Calculated properties

FeVLiGe (F$\bar{4}$3m, cubic) by DFT-r2SCAN -> K$_0$ 67 GPa
RhRuZrY$_4$N (I4mm, tetragonal) by DFT-r2SCAN -> K$_0$ 103 GPa
SiSe$_2$ (I$\bar{4}$, tetragonal) by DFT-r2SCAN -> K$_0$ 6 GPa
Zn$_2$Ag$_6$Si (P$\bar{6}$2m, hexagonal) by DFT-r2SCAN -> K$_0$ 106 GPa
Y4ON3 (Pm-3m) by DFT-r2SCAN -> K$_0$ 170 GPa
IrNaSe$_2$ (P6$_3$/mmc, hexagonal) by r2SCAN+rVV10 -> K$_0$ 69 GPa
MgAg$_2$GeTe$_4$ (I$\bar{4}$, tetragonal) by DFT-r2SCAN -> K$_0$ 42 GPa
VCu$_3$O$_4$ (Cm, monoclinic) by r2SCAN+U -> K$_0$ 103 GPa
Zr$_4$N$_3$Cl$_2$ (P$\bar{3}$m1, trigonal) by r2SCAN+D4 -> K$_0$ 70 GPa
MnLaSbO (P4/nmm, tetragonal) by DFT-r2SCAN -> K$_0$ 65 GPa
Ta$_2$Hf$_2$C$_2$AsP (R3m, rhombohedral) by DFT-r2SCAN -> K$_0$ 216 GPa
ZnNi$_3$Si$_2$ (P6/mmm, hexagonal) by DFT-r2SCAN -> K$_0$ 171 GPa
FeNi2 (Immm) by DFT-r2SCAN -> K$_0$ 203 GPa
BiLa$_2$O$_2$ (I4/mmm, tetragonal) by r2SCAN+rVV10 -> K$_0$ 67 GPa
Ti$_2$CrMg$_2$O$_8$ (P2$_1$/c, monoclinic) by r2SCAN+U -> K$_0$ 182 GPa
Y$_4$Sb$_3$Te$_3$ (P4mm, tetragonal) by r2SCAN+rVV10 -> K$_0$ 48 GPa
BaTlAsO$_4$ (Pnma, orthorhombic) by DFT-r2SCAN -> K$_0$ 55 GPa
Al$_3$AuLa (I4mm, tetragonal) by DFT-r2SCAN -> K$_0$ 92 GPa
MoTc6N (R-3) by DFT-r2SCAN -> K$_0$ 316 GPa
cubic Ir4Ti3HfGeSb3 (P-43m) by DFT-r2SCAN -> K$_0$ 171 GPa
PdBa$_3$Si$_5$ (P$\bar{6}$2m, hexagonal) by r2SCAN+rVV10 -> K$_0$ 64 GPa
TiZr$_2$S$_3$Cl$_3$ (Pmmn, orthorhombic) by r2SCAN+rVV10 -> K$_0$ 39 GPa
Ni$_2$MgCaH$_6$ (Fm$\bar{3}$m, cubic) by DFT-PBEsol -> K$_0$ 110 GPa
PoTe (P3221) by r2SCAN+rVV10 -> K$_0$ 31 GPa